With LAK + Landauer transport, we obtain for boron at a Σ5 (001) twist grain boundary in face-centered cubic copper (interstitial solute, areal density 3.13 nm⁻²) (remark: the same calculation in r2SCAN missed its lab check on pure metals' clean boundaries; the solute changed the boundary's structure; may not be converged) a solute-induced increase in specific grain boundary resistance of 0.161 fΩ m², a RA of 0.318 fΩ m², a mean electron reflection probability of 26.0 % and a ballistic Landauer conductance per unit area of 0.8172 ×10¹⁵ S/m². Calculations on vacant O site in amorphous In–Ga–Zn oxide (In:Ga:Zn = 1:3:2) (simulation cell of 168 atoms, sample ID 1) with r2SCAN meta-GGA (remark: a learned potential made the glass; not checked against measurements; the RPA puts such levels lower in energy; corrected for the glass's own relaxation) yield a (+2/0) charge transition level below the conduction band minimum, between the most stable site of each charge state of -0.27 eV. With r²SCAN+rVV10, we obtain for the 180° domain wall on (100) in polar orthorhombic (Pca21) ZrO<sub>2</sub> (tetragonal displacement pattern conserved, zero shift between polar layers, (ε<sub>a</sub>, ε<sub>b</sub>) = (-3%, 0%) perpendicular to P) (remark: not checked against measurements) a domain wall energy per unit area of 197 mJ/m², an areal energy barrier for the whole domain wall to move by one step, oxygen not leaving its cation tetrahedron of 39.5 mJ/m², a critical field for rigid domain-wall motion at 0 K with oxygen remaining in its cation tetrahedron of 3.7 MV/cm, a change in polarization across the wall, with oxygen staying in its cation tetrahedron of 115.8 μC/cm² and an excess length normal to the domain wall of 0 pm. Calculations on the complex formed by a substitutional yttrium impurity at the aluminum site and a substitutional gallium impurity at the aluminum site in alpha-Al<sub>2</sub>O<sub>3</sub> (#167) (charge 0, atom: Y with 6 O at 2.07 to 2.28 Å, part of the defect) with r2SCAN meta-GGA yield a ground-state partial charge on yttrium from Bader analysis of 2.18 e. With RPBE, we obtain for intergranular diffusion of Ca along the Σ5 (310)[001] symmetrical tilt boundary in fcc Rh (remark: the same calculation in r2SCAN missed its lab check) an E<sub>m</sub>(Ca_Rh–V_Rh) along [001] of 2.30 eV, an E<sub>m</sub>(Ca_Rh–V_Rh) along [1-30] of 2.52 eV, an activation energy for migration of the Ca interstitial or interstitialcy along [001] of 1.87 eV and an activation energy for migration of the Ca interstitial or interstitialcy along [1-30] of 2.16 eV. Calculations on a Si atom (bonded to 3 O at 1.65 to 1.66 Å and 1 Si at 2.42 Å; 1.4 Å from the defect's centre; 3.3 Å into the amorphous SiO2 from the interface) at an O vacancy (charge 0; 2.7 Å into the amorphous SiO2 from the interface) in a stack of amorphous SiO2 on monolayer MoS2 with r²SCAN ΔSCF on HSE06+D3(BJ) geometries (remark: atoms' shifts narrowly missed their lab check; one small model of the interface; the frozen core made Si's shifts 12% too large in test molecules) yield a XPS binding-energy shift of Si 2p from the same atom's defect-free value of -0.73 eV. With r2SCAN meta-GGA, we obtain for interstitial H near the interface of SiO2 on the polar faces of Al0.25Ga0.75N (1.0 Å into the amorphous SiO2 from interface 1, the metal face, (0001), of Al0.25Ga0.75N against SiO2, bonded to 1 O at charge +1, bonded to 1 Ga at charge -1) (remark: one site in one model; the same calculation in HSE06 missed its lab check) a defect transition level (+1/-1) above E<sub>V</sub> of Al<sub>0.25</sub>Ga<sub>0.75</sub>N of 2.17 eV. Calculations on N vacancy close to the GaN(1-100)/SiO<sub>2</sub> interface (GaN side of interface 1, d = 0.5 Å, NN = 3 Ga + 1 Si) with HSE06 hybrid DFT (remark: one site in one model; one charge is only metastable; this method missed its lab check) yield a Franck–Condon (vertical) charge transition level, -3 → -2, above the GaN valence band edge of 3.73 eV, an E(q = -2, geometry of q = -3) − E(q = -2, relaxed geometry) of 0.93 eV and a ΔQ (-2/-3) of 4.7 amu^½ Å. With r²SCAN ΔSCF on r²SCAN+rVV10 geometries, we obtain for a Br atom (bonded to 2 La of the surface; accepting 2 H bonds from O) of reacted HBr (split into Br (on La) and H (on O)) on La<sub>2</sub>O<sub>3</sub>(0001) (hexagonal, hydroxylated, 10.0 OH/nm²) (adsorption density 0.83 nm⁻²) (remark: its lab check passed, but had no case like this; one of several forms of this termination; the surface is metastable, as it has a lower form; other products may be lower; a little less sure, as it converged slowly) a Br 3d5/2 binding energy (referenced to the vacuum level of the adsorbate-free surface, calibrated to one measured line) of 72.14 eV. Calculations on adsorbed CH<sub>2</sub> on Al-terminated NiAl(100) with rev-vdW-DF2 yield a q<sub>ads</sub> (Bader) of -1.38 e, a work-function difference between the surface with and without the adsorbate, one adsorbate per 1.0 nm² of 0.06 eV and a highest harmonic wavenumber of the adsorbate of 2999 1/cm. Calculations on P21/c HfO<sub>2</sub> with 18.8% of the cations replaced by Pr, charge-balanced by O vacancies at 4.69% site concentration (no applied stress, one SQS realization with cell contents Hf<sub>26</sub>Pr<sub>6</sub>O<sub>61</sub>) with HSE06 hybrid DFT yield a one third of the trace of the static dielectric tensor at fixed strain of 18.1, a lowest principal static dielectric constant at constant strain of 16.1, an intermediate principal low-frequency dielectric constant at constant strain, ionic plus electronic of 18.1 and a largest principal static relative permittivity ε^S of 20.0. Calculations on Ti randomly substituted for Al in RuAl (#221) (6% of Al sites, equivalent to 2.8 per 100 total lattice sites, no thermal vibrations, isotropic average) with PBEsol + Kubo-Greenwood yield a residual electrical resistivity of 9.3 micro-ohm cm and a residual resistivity per unit defect concentration of 3.3 μΩ cm per % of sites.